[r²SCAN+rVV10] tetragonal GeLi₂Te₄Yb (I4̄2m): modulus of rigidity = 12 GPa, Young's modulus (Y) = 31 GPa
[r²SCAN+rVV10] monoclinic PtTe₃V₂ (P2₁/m): V/N = 22.4 A^3/atom
[r²SCAN+rVV10] triclinic AgCu₃O₂P (P1̄): enthalpy of formation = -0.82 eV atom⁻¹
[r²SCAN+U] monoclinic BaF₇LaMn (P2₁): V/N = 14.7 A^3/atom
[DFT-r2SCAN] MnIr3Ga2 (P-3m1), (0001) surface: work function Φ = 4.74 eV
[r²SCAN+rVV10] tetragonal O₇WZr₂ (I4/mcm): magnetization M = 0.00 μ_B/atom
[GW (G0W0@HSE06)] tetragonal F₆NO₆PZr₂ (I4₁md), start: HSE06: calculated band gap = 8.12 eV
[DFT-r2SCAN] tetragonal Au₃O₆Y (I4₁/a): V/N = 13.6 A^3/atom
[r²SCAN+U] rhombohedral CoO₂Zn (R3m): V/N = 11.9 A^3/atom
[DFT-r2SCAN] LiSm2YTe5 (Cmc21): enthalpy of formation = -1.53 eV atom⁻¹
[DFT-r2SCAN] monoclinic InO₃Ru (P2/c): enthalpy of formation = -1.37 eV atom⁻¹
[AFQMC on cohesion (with the RPA's size correction)] LiPN2 (P41212): E_coh (AFQMC) = 4.63 eV atom⁻¹, proportion of the cohesion energy arising from correlation effects = 45 %